* hexafluoroacetylacetone (enol) adsorbed on bare CoSi2(111), ending in a Si-Co-Si trilayer, molecular adsorption, coverage 0.91 nm⁻²: r2SCAN+rVV10 q<sub>ads</sub> (Bader, net) -1.80 e, Φ(with adsorbate) − Φ(without adsorbate) 0.20 eV
* boron nitride (F-43m), shear displacement of 1/2[1-10] across the (111) slip plane, shuffle-type slip, 2×10²⁰ e⁻/cm³ of free carriers: HSE06 on r2SCAN geometries (remark: not checked against measurements) γ<sub>usf</sub> with in-plane atomic positions held fixed and relaxation along the plane normal 7659 mJ/m²
* In-Ga-Zn oxide (amorphous, 1:1:4 metal atomic ratio), Zn atom (bonded to 4 O; 3.22 Å from the defect) at an O vacancy holding two H (charge 0; as two H on metals; the missing O was bonded to 4 Zn; nearest metals Zn at 1.9 Å, Zn at 2.0 Å, Zn at 2.1 Å, Zn at 2.1 Å and Zn at 3.7 Å): r2SCAN (remark: not checked against measurements; a learned potential made the glass; includes a lasting rearrangement of the glass; with the core hole its sign may differ) initial-state Zn 1s core-level binding energy shift relative to the Zn average in the defect-free film 0.46 eV, initial-state Zn 1s core-level shift (CLS) from the same atom's binding energy in the pristine structure 0.10 eV
* NH<sub>2</sub>O⁻ attack on cluster-modeled low-k organosilicate (Si(CH<sub>3</sub>)(OH)<sub>2</sub>-OSiH<sub>3</sub>) in water with Si-O bond rupture, 3 additional explicit H₂O, etchant at 1 mol L⁻¹, associative reaction path: B3LYP-D4/C-PCM (remark: this method missed its lab check) Gibbs energy change at 25 °C on going from the structure at the foot of the ωB97M-V barrier to the one at its top 75.6 kJ/mol
* elementary step Si<sub>2</sub>H<sub>6</sub>* → SiH<sub>3</sub>SiH<sub>2</sub>* + H* on O-covered Ru(0001) with 5.9 preadsorbed O atoms per nm², supercell area of 1.02 nm²: harmonic transition-state theory on RPBE//rev-vdW-DF2 (remark: an adsorbate has partly split) lg(k<sub>rev</sub>/s⁻¹) at 300 °C, site-normalised, unit coverages 12.7
* [TiO(SO<sub>4</sub>)(H<sub>2</sub>O)<sub>4</sub>] species in an aqueous medium, octahedral, singlet, ligand bound by 1 sulfuryl O; ligand, in any protonation state: sulfate: ωB97M-V/SMD//B3LYP-D4 with 12 explicit outer waters total intrinsic atomic orbital (IAO) charge on the outer waters 0.19 e
* tungsten silicide (I4/mmm), free-standing [110] nanowire (d = 1.65 nm), wire stoichiometry W<sub>24</sub>Si<sub>48</sub>, 72 atoms in the 1D unit cell, temperature 300 K, axial current flow: RPBE on rescaled r2SCAN geometries (remark: not checked against measurements; functionals differ widely on its moments; its moments gain little, and may vanish with more k-points; the k-mesh may miscount a channel) Sharvin conductance 4.79 G₀, Sharvin conductance per unit cross section G<sub>Sh</sub>/A 0.171 ×10¹⁵ S/m², area-normalized ballistic conductance relative to bulk 1.29, conductivity relative to bulk at the same constant relaxation time 0.270, percentage of ballistic conductance carried by majority-spin electrons 55 %
* amorphous TiO2 with 4.1 OH per nm², tricarbonyl(trimethylenemethane)ruthenium adsorbed on a full inhibitor layer of bis(dimethylamino)dimethylsilane (bound by SiMe2(NMe2)2 + H* → SiC4H12N* + C2H7N; 2.0 per nm²), less one molecule per cell,, 1.46 nm² cell: optB88-vdW//r2SCAN+rVV10 (remark: not checked against measurements; one patch of a glass that a learned potential made) energy of molecular adsorption, with negative values meaning bound -0.94 eV
* atomic O adsorbed on Si-terminated tetragonal MoSi2(112) precovered with 14.5 O per nm², supercell area of 1.24 nm²: r2SCAN+rVV10//rev-vdW-DF2 (remark: the same calculation in rev-vdW-DF2 missed its lab check on clean surfaces; the surface itself rearranges; the layer has a lower arrangement that the search missed; may include a further rebuilding of the surface) formation energy relative to H<sub>2</sub>O(g) and H<sub>2</sub>(g) -0.91 eV, weakening of adsorption relative to the clean surface (positive if weaker) -0.01 eV
* aluminium nitride (P6<sub>3</sub>mc), B4 structure, tensile axis ∥ [0001], uniaxial stress state: r2SCAN minimum Al–N distance at maximum stress among atoms that are neighbors in the unstrained crystal 1.9 Å, d<sub>max</sub>(Al–N) at peak stress over pairs that are neighbors at zero strain 2.20 Å
* clean Cu(111), dichlorobis(cyclopentadienyl)hafnium adsorbed on a full inhibitor layer of butanethiol (bound by BuSH → C4H9S* + ½ H2; 6.1 per nm²), surface cell area 1.48 nm²: r2SCAN+rVV10 (remark: not checked against measurements) energy of molecular adsorption, with negative values meaning bound -0.45 eV
* molecular H<sub>2</sub> at an interstitial site in a-Ga<sub>2</sub>O<sub>3</sub>, average over void-adjacent sites, E<sub>F</sub> = E<sub>C</sub>, referenced to gas-phase H<sub>2</sub>: HSE06 (remark: a learned potential made the glass; not checked against measurements) defect formation energy ΔE<sub>f</sub> (charge state 0, H<sub>2</sub> not dissociated) 0.22 eV
* non-crystalline Si<sub>3</sub>N<sub>4</sub> with 4.3 surface NH<sub>2</sub> and 4.3 surface NH per square nanometer, inhibitor layer of pinacolborane (bound by HBpin + H* → BC6H12O2* + H2), surface cell area 1.16 nm²: HSE06-D3(BJ)//r2SCAN+rVV10 (remark: r2SCAN+rVV10 missed its lab check on layers' densities and losses; one patch of a glass that a learned potential made; the slab has a lower form) ΔE<sub>rxn</sub> per added molecule, 0 → 0.9 nm⁻² -1.27 eV, ΔE<sub>rxn</sub> per added molecule, 0.9 → 1.7 nm⁻² -1.22 eV, ΔE<sub>rxn</sub> per added molecule, 1.7 → 2.6 nm⁻² -0.63 eV
* polar orthorhombic (Pca21) ZrO2 with Y on 6.25% of the cation sites and compensating vacancies on 1.56% of the O sites, (111) film at -1% biaxial strain, one quasi-random Zr30Y2O63 cell: PBEsol (remark: not checked against measurements) a-axis lattice constant 5.238 Å, unit-cell parameter b 5.049 Å, c-axis lattice constant 5.092 Å
* CrB-type HfAl (Cmcm): rev-vdW-DF2 Δ<sub>f</sub>H at T = 298 K within the harmonic approximation -0.397 eV/atom
* aqueous conversion of [SbCl2(OH)(H2O)] (seesaw, singlet) to [SbCl2(OH)(H2O)2] (square pyramidal, singlet), water gained or lost referenced to the liquid: ωB97M-V/SMD//B3LYP-D4 with 12 explicit outer waters and a learned potential's vibrations (remark: not checked against measurements; unsure by about 10 kJ/mol) standard Gibbs energy change (ΔG°, 25 °C) 1.0 kJ/mol